## HF2⁻-induced Si–N bond scission at the Si(NH2)2-NH unit of the silicon nitride model ring Si(NH2)2NH(SiH2NH)3 in water, 1 M etchant, 3 more waters treated explicitly, associative channel
ωB97M-V/SMD//B3LYP-D4 results
remark: this method missed its lab check; the change with temperature is unreliable; probably overstates the barrier, as another protonated group would leave first; ωB97M-V's Si-N barriers are far below those from measured etch rates
ΔG‡(80 °C, largest rise from reactants or any earlier minimum): 64.9 kJ mol⁻¹
log10 k (Eyring, per bond, k in s⁻¹, 80 °C, 1 M etchant): 3.3

## hydroxylated α-cristobalite SiO2(101) (single silanols, 4.9 OH/nm²), C atom (in C4H10GaO3; bonded to 2 H, C and Ga; one of 2 alike) of the adsorbed product of the step O-GaEt2* + O3 → O-GaEt(CH2CH2-OOOH)* (earlier: GaEt3 binds at O-H and loses Et as C2H6), coverage = 0.61/nm2
r2SCAN ΔSCF on r2SCAN+rVV10 geometries results
remark: its lab check passed, but had no case like this; the product may have lower forms
C 1s binding energy (referenced to the vacuum level of the adsorbate-free surface, calibrated to one measured line): 289.39 eV

## a-In–Ga–Zn–O with cation ratio In:Ga:Zn = 2:3:1, O atom (bonded to 3 Ga; 2.84 Å from the defect) at an O vacancy holding one H (charge -1; as H on metal; the missing O was bonded to 2 In and 2 Ga; nearest metals In at 1.6 Å, In at 2.1 Å, Ga at 2.2 Å, Ga at 2.3 Å and Zn at 3.4 Å)
HSE06 on r2SCAN geometries results
remark: such values missed their lab check; a learned potential made the glass; metals trap two of the electrons, and in HSE06 such forms are almost never as stable as charge +1
¹⁷O C_Q: 5.89 MHz

## β-Si3N4 (P63/m), Si on N's site next to interstitial H, on the N site with 3 Si neighbours at a mean 1.74 Å, net spin 1 μB at charge -1 and 0 μB at charge -2, in a metastable form at charge -2
r²SCAN results
remark: one charge is never the lowest (negative U); the pair isn't bound at some charges; this method missed its lab check
(2-/-) charge transition level above the VBM: 3.78 eV
(2-/-) charge transition level below the CBM: 1.20 eV

## gaseous InCp3, name: tris(cyclopentadienyl)indium
binary-encounter-Bethe (BEB) theory on G0W0 levels//ωB97X-D3(BJ) results
remark: not checked against measurements
electron-impact ionisation rate coefficient for Maxwellian electrons at kT = 2 eV: 2.2e-15 m³/s
electron-impact ionisation rate coefficient for Maxwellian electrons at kT = 3 eV: 1.3e-14 m³/s
electron-impact ionisation rate coefficient for Maxwellian electrons at kT = 5 eV: 7e-14 m³/s
electron-impact ionisation rate coefficient for Maxwellian electrons at kT = 10 eV: 3.2e-13 m³/s

## SiBrCH3–MoSi2(110) adsorption system (tetragonal substrate, molybdenum/silicon surface termination)
rev-vdW-DF2 results
remark: some starts fell apart, so it may be short-lived
Bader charge on the adsorbate (net): -0.25 e
work function shift on adsorption at 1 adsorbate per 1.25 nm²: -0.08 eV
highest harmonic vibrational frequency of the adsorbate: 3033 cm^-1

## c-In2O3, zinc incorporated on the indium sublattice, In site with O coordination number 6 and average bond distance 2.19 Å, supercell moment 2 μB for charge +1, 1 μB for charge 0
DD-r2SCAN results
remark: the same atoms are lower as another defect; the carrier moves to other atoms on the way, and a lower barrier may exist; the host also self-traps holes; such barriers missed their lab check, and real ones can be far lower
classical hole capture barrier at charge 0 from the configuration coordinate diagram: 0.03 eV
non-radiative hole-capture barrier by Marcus theory, starting from charge state 0: 0.00 eV

## one lead atom on free-standing monolayer 1H-WSe2 with a vacancy of one tungsten and three of its selenium neighbours (cut from the upper face), TS for passing through the sheet
r2SCAN+rVV10 results
energy required to deform the sheet: 2.30 eV

## monoclinic HfO2 (#14), defect pair of lanthanum incorporated on the hafnium sublattice and zirconium incorporated on the hafnium sublattice, M_tot = 1 μ_B at q = 0, M_tot = 0 μ_B at q = -1
r²SCAN results
remark: such barriers missed their lab check, and real ones can be far lower
classical activation energy for electron capture at charge 0, from the CC diagram: 1.38 eV

## the reaction cyclo[CCCH2CH2CCCHCH]* + O* → cyclo[CCCH2CHCCCHCH]* + OH* on Ir(100)
optB88-vdW//rev-vdW-DF2 results
remark: not checked against measurements
reaction energy for separately adsorbed reactants and products: -0.04 eV

## layered hexagonal AlN (layers constrained to be planar) co-doped with 2.08% Si on the cation sublattice and 2.08% C on the anion sublattice, zero external stress, random alloy modelled by one Al47SiCN47 SQS
LDA results
remark: not checked against measurements
relative energy with respect to the wurtzite phase: 194.4 meV per formula unit

## cubic diamond (C), defect pair of a substitutional nitrogen dopant and a substitutional silicon dopant, charge 0, spin 1/2, about Cs symmetry, nucleus: C with 4 C at 1.48 to 1.55 Å, 1.48 Å from the atom with the most spin, mean of 2 alike
HSE results
¹³C isotropic hyperfine parameter a_iso: -26.4 MHz
dipolar ¹³C hyperfine coupling constant T (A∥ = a_iso + 2T): 1.01 MHz
site spin magnetisation (Voronoi-cell integration): -0.003 electrons
s contribution to the site's PAW-sphere spin magnetisation: -0.004 electrons
PAW-sphere p spin population of the atom: -0.017 electrons